compound & symmetry & case & method & density of states within about 0.2 eV of the Fermi energy [states/eV per atom] \\
\hline
GaAlNAs & R3m & on the lattice of GaAlNSb & rev-vdW-DF2 & 0.260 \\